Computed values

Task: estimate the PBEsol at r2SCAN's lattice result for Sc on Hf's site next to interstitial H in HfZrO4 (space group Pc) (polar orthorhombic phase, Hf and Zr in alternate (001) planes, charge 0, C1 symmetry, local vibrational mode: the highest of 3, mainly a stretch of O-H).
Answer: harmonic wavenumber 3424 cm-1

Q: What does RPBE//rev-vdW-DF2 give for adsorbed CCN on Al-terminated Al3Ti(110) (remark: the same calculation in rev-vdW-DF2 missed its lab check)?
A: The formation energy (against CH4(g), NH3(g) and H2(g)) is 3.86 eV.

Q: What does r2SCAN with spin–orbit coupling + Boltzmann transport with a constant mean free path give for CrB-type ZrNi (after r2SCAN structural relaxation, unit cell with a < c < b) (remark: not checked against measurements; the lattice has imaginary phonons at 295 K in one or more functionals)?
A: The transverse orbital magnetoresistance Δρ/ρ (averaged over three axes, with field times mean free path at 100 T nm) is 0.97 %, the transverse orbital magnetoresistance Δρ/ρ (averaged over three axes, with field times mean free path at 1000 T nm) is 30 %, the longitudinal orbital magnetoresistance Δρ/ρ (averaged over three axes, with field times mean free path at 100 T nm) is 0.52 % and the longitudinal orbital magnetoresistance Δρ/ρ (averaged over three axes, with field times mean free path at 1000 T nm) is 13 %.

Task: estimate the B2GP-PLYP-D3(BJ)//ωB97X-D3(BJ) result for the gas-phase dissociative ionization e⁻ + CaH2 → CaH + H⁺ + 2 e⁻ (remark: not checked against measurements).
Answer: thermochemical threshold energy at 0 K 15.98 eV

Q: What does r2SCAN meta-GGA give for a Ga atom (with a share of the trapped electrons; neighbours O at 1.85, 1.86 and 1.93 Å; nearest metal Zn at 2.50 Å; 2.21 Å from the defect) at interstitial H (charge -1; as a hydroxyl; nearest metals Ga at 2.2 Å, Zn at 2.3 Å, Ga at 2.7 Å, Ga at 2.7 Å and In at 3.0 Å) in amorphous InGaZnO4 (remark: not checked against measurements; a learned potential made the glass; metals trap two of the electrons, and in HSE06 such forms are almost never as stable as charge +1; without the cell's charged background, about 0.2 eV higher per unit of positive charge; with the core hole its sign may differ)?
A: The initial-state Ga 1s binding-energy shift (relative to its element's mean in the defect-free film) is 0.11 eV and the initial-state Ga 1s binding-energy shift (relative to the same atom without the defect) is 0.01 eV.

Task: estimate the scalar-relativistic r2SCAN result for a neutral Zr atom interacting with a neutral Ru atom in vacuum (lowest-lying electronic state obtained).
Answer: highest occupied orbital energy (1.3 Å apart) -3.50 eV, highest occupied orbital energy (1.4 Å apart) -3.59 eV, highest occupied orbital energy (1.5 Å apart) -3.72 eV, highest occupied orbital energy (1.6 Å apart) -3.86 eV, highest occupied orbital energy (1.8 Å apart) -4.12 eV and highest occupied orbital energy (2 Å apart) -4.39 eV

Q: What does r2SCAN+rVV10 give for FC6H4NH2 adsorbed on Cu(111) (clean surface) (0.88 nm² supercell)?
A: The change in the cell's dipole moment on adsorption (positive if its positive end points outward) is 0.53 e Å, the change in work function on adsorption is -1.07 eV, the zero-point correction to the adsorption energy is 0.03 eV and the harmonic entropy of adsorption (250 °C, 1 bar) is -178 J/(mol K).

Q: What does HSE06 on r2SCAN geometries give for Zn on Ga's site at the intrinsic stacking fault on (111) in GaN (space group F-43m) (charge -1) (remark: not checked against measurements)?
A: The segregation energy (on the site nearest the fault plane, negative if bound, from the side of the polar fault on which the guest's energy is lower) is 0.105 eV and the segregation energy (on the lowest site near the fault, negative if bound, from the side of the polar fault on which the guest's energy is lower) is -0.010 eV.

Q: What does r2SCAN meta-GGA give for an In atom (bonded to 5 O at 2.08 to 2.33 Å) in a-In-Zn-O (cation ratio In:Zn = 1:1) (defect-free, melt-quenched sample 3) (remark: such values missed their lab check, which had only other elements; a learned potential made the glass; the sign means little, as η is near 1)?
A: The quadrupole coupling C_Q of ¹¹⁵In is -285 MHz and the field-gradient asymmetry η is 0.97.

Task: estimate the rev-vdW-DF2//r2SCAN+rVV10 result for atomic O adsorbed on fluorinated hexagonal La2O3(0001), with 15.0 F per nm² (adsorbate density 0.83 nm^-2) (remark: not checked against measurements; the clean slab may have lower forms; one of several forms of this termination; the surface is metastable, as it has a lower form; a bond of the surface opens).
Answer: adsorption energy (negative if bound) -3.16 eV and adsorption energy (against half a free O2 molecule) -0.08 eV

Task: estimate the scalar-relativistic LDA result for a neutral S atom interacting with a neutral Cu atom in vacuum (ΔE = E_pair − ΣE_atom, lowest electronic state identified) (remark: not checked against measurements).
Answer: interaction energy (0.2 Å apart) 8792.6 eV, interaction energy (0.25 Å apart) 5492.1 eV, interaction energy (0.3 Å apart) 3574.2 eV, interaction energy (0.35 Å apart) 2393.5 eV, interaction energy (0.4 Å apart) 1659.9 eV and interaction energy (0.45 Å apart) 1193.7 eV

Q: What does rev-vdW-DF2 give for the band of the Si-Si stretch of SiH2 bonded to two Si (mixed with the Si-Si stretch of SiH3 bonded to Si; motion of the slab's own bonds; one mode per cell) at the reacting site after the step Si2H6(g) → Si2H5* + H* (at an adatom and the nearest rest atom (bare Si and bare Si)) on clean Si(111)-2×2 with adatoms (1.5 nm² cell) (remark: the product may have lower forms)?
A: The harmonic wavenumber is 453 cm-1.

Q: What does rev-vdW-DF2//r2SCAN+rVV10 give for AlCl3 adsorbed on a free monolayer of WS2 (coverage 0.72 per nm², intact) (remark: not checked against measurements; counts from the monomer, though the vapour can be largely dimers)?
A: The adsorption energy (negative if bound) is -0.68 eV.

Q: What does RPBE//rev-vdW-DF2 give for H2O adsorbed on Si-terminated tetragonal WSi2(112) (remark: the same calculation in rev-vdW-DF2 missed its lab check)?
A: The adsorption energy (negative if bound) is -0.13 eV.

Q: What does HSE06 hybrid DFT give for interstitial H near the interface of amorphous SiO2 on amorphous InGaZnO4 (0.9 Å into the amorphous InGaZnO4 from interface 1, bonded to 1 O at charge +1, bonded to 2 Ga at charge -1) (remark: one site in one model; this method missed its lab check)?
A: The isotropic H-1 hyperfine coupling of the atom with the most spin (charge state 0) is 1188.7 MHz.

Q: What does PBE0-D3(BJ) on r2SCAN+rVV10 geometries give for the reaction Si-F + HF → Si-F + HF of one molecule with one Si-F bond in FSG (SiOF) with 7 at.% F (modeled as Si36F8O68) (one representative bond, length 1.59 Å, reacting Si center with 1 F and 3 O neighbors, departing F with 1 Si) (remark: the glass is a bond-switching model)?
A: The calculated gap of the cell at Γ (before the molecule comes) is 8.47 eV, the calculated gap of the cell at Γ (with the molecule beside it, before it reacts) is 8.45 eV, the calculated gap of the cell at Γ (at the transition state) is 8.42 eV and the calculated gap of the cell at Γ (in the product) is 8.47 eV.

Q: What does r2SCAN meta-GGA give for NiAl (space group Pm-3m, No. 221) (tensile axis ∥ [211], all other σij = 0)?
A: The distance between the Ni-Ni neighbours that the load stretches most (at 21.3% tensile strain) is 3.581 Å, the distance between the Ni-Ni neighbours that the load stretches most (at 21.9% tensile strain) is 3.597 Å, the distance between the Ni-Ni neighbours that the load stretches most (at 22.5% tensile strain) is 3.610 Å, the distance between the Ni-Ni neighbours that the load stretches most (at 23.8% tensile strain) is 3.636 Å and the distance between the Ni-Ni neighbours that the load stretches most (at 25% tensile strain) is 3.661 Å.

Q: What does optB88-vdW//rev-vdW-DF2 give for IrOCp adsorbed on Ir(111) (remark: the same calculation in rev-vdW-DF2 missed its lab check)?
A: The formation energy (against Ir(s), CH4(g), H2O(g) and H2(g)) is 5.53 eV.

Q: What does r2SCAN meta-GGA give for SrAu3Al2 (space group Pnma, No. 62) (r2SCAN-relaxed structure, b < c < a)?
A: The product ρλ of resistivity and mean free path (constant mean free path, along a) is 25.6 ×10⁻¹⁶ Ω m², the product ρλ of resistivity and mean free path (constant mean free path, along b) is 19.7 ×10⁻¹⁶ Ω m², the product ρλ of resistivity and mean free path (constant mean free path, along c) is 22.2 ×10⁻¹⁶ Ω m² and the product ρλ of resistivity and mean free path (constant mean free path, from the conductivity's mean over directions) is 22.3 ×10⁻¹⁶ Ω m².

Q: What does ωB97M-V//ωB97X-D3(BJ) give for the gas-phase dissociation SnH2(vinyl)⁺ → SnH(vinyl) + H⁺ (remark: not checked against measurements)?
A: The dissociation energy at 0 K is 8.41 eV.

Task: estimate the ωB97M-V//ωB97X-D3(BJ) result for gaseous CuH2 (name: copper dihydride) (remark: not checked against measurements; spin-contaminated).
Answer: vertical ionization energy 9.87 eV

Q: What does r2SCAN meta-GGA give for a lithium interstitial defect in α-AlF3?
A: The Bader charge of the Li atom (defect charge +1) is 0.93 e.

Q: What does rev-vdW-DF2 give for SiH2CH3* → CH3* + SiH2* on Ni/Si-terminated NiSi(111)?
A: The C-Si distance in the transition state (breaking bond) is 2.19 Å, the magnitude of the transition state's imaginary frequency (rigid slab) is 61 cm-1, the net Bader charge on the adsorbate in the transition state is -0.11 e and the zero-point correction to the forward barrier is -0.04 eV.

Task: estimate the RPBE on rescaled r2SCAN geometries result for one additional H atom incorporated in an amorphous WSi2 matrix (single supercell, highest TS on the easiest percolation path, d(W) = 1.81, 1.82, 1.86 Å, w/o ZPE) (remark: not checked against measurements; the chain of hops may not join up in DFT; for H in metallic glasses such barriers are mostly above the measured ones; a learned potential made the glass).
Answer: activation energy of permeation (per atom, from H2 gas) 1.10 eV and activation energy of diffusion 0.99 eV

Task: estimate the DFT-LDA result for vacancy-compensated antipolar Pbca-ZrO2 (6.25 cation% Al, 3.12 cation% Ce, 1.56% of O sites vacant) (0 GPa, Zr29Al2CeO63 quasirandom supercell, single configuration) (remark: not checked against measurements).
Answer: shortest edge of the pseudocubic cell 4.991 Å, middle edge of the pseudocubic cell 5.033 Å and longest edge of the pseudocubic cell 5.183 Å

Task: estimate the r2SCAN ΔSCF on r2SCAN+rVV10 geometries result for a C atom (bonded to 3 H and C) of intact adsorbed acetic acid on bare Rh(111) slab (1.01 nm⁻² coverage) (remark: not checked against measurements; the hole is probably overscreened in this small cell; a charge-transfer final state, so the main line may lie higher).
Answer: core-level C 1s binding-energy shift (relative to C bonded to 3 H and C in gaseous AcOH, after adding the adsorbate-free surface's work function) -0.51 eV and final-state (screening) part of the C 1s shift (relative to C bonded to 3 H and C in gaseous AcOH, after adding the adsorbate-free surface's work function) -1.66 eV

Task: estimate the r2SCAN+rVV10 result for wurtzite AlN with 16.7% Lu on the cation sublattice ((0001) epitaxial film, +2% biaxial strain, alloy modeled by one Al40Lu8N48 SQS).
Answer: volume per cation site 22.98 Å³, c/a ratio 1.516, mean internal parameter u 0.3946 and mean in-plane stress (positive if tensile) 6.9 GPa

Q: What does r2SCAN+rVV10 give for a free-standing rutile (P42/mnm) GeO2(101) slab with 6 cation layers (double-sided adsorption, 1 NH3 per side per (2×1) cell of 46 Å²) (remark: the same calculation in HSE06 missed its lab check; sensitive to the arrangement of H; the k-mesh can miss a band edge)?
A: The ionisation energy (from the bulk band edge, mean of both faces) is 6.08 eV.

Task: estimate the DFT-LDA result for wurtzite Al0.83Sc0.17N with 16.7% Y on the cation sublattice (stress-free, single Al32Sc8Y8N48 special quasirandom structure, lowest-barrier path found without constraints for polarization reversal in 48 formula units) (remark: not checked against measurements).
Answer: switching barrier 49.1 meV per formula unit

Task: estimate the DD-RSH-CAM result for a boron interstitial defect in AlAs.
Answer: distance from the B atom to its nearest neighbour, As (charge +1) 1.84 Å, distance from the B atom to its nearest neighbour, Al (charge 0) 2.16 Å and distance from the B atom to its nearest neighbour, Al (charge -1) 2.05 Å

Q: What does r2SCAN+rVV10 give for bis(ethylcyclopentadienyl)ruthenium adsorbed on a full inhibitor layer of butanal (bound by butanal → C4H7O* + ½ H2; 3.8 per nm²) on Ru(0001) (clean surface) (1.57 nm² supercell)?
A: The shortest distance from the molecule's H to an inhibitor's H is 2.14 Å, the height of the precursor's Ru above the undisturbed layer's top heavy atom is 2.2 Å and the net Bader charge of the adsorbed molecule is 0.02 e.

Q: What does B2GP-PLYP-D3(BJ)//ωB97X-D3(BJ) give for gaseous HfMe3 (name: trimethylhafnium) (remark: not checked against measurements)?
A: The vertical ionization energy is 6.54 eV, the adiabatic ionization energy is 6.18 eV, the vertical electron affinity is 0.41 eV, the adiabatic electron affinity is 0.53 eV and the anion vertical detachment energy is 0.54 eV.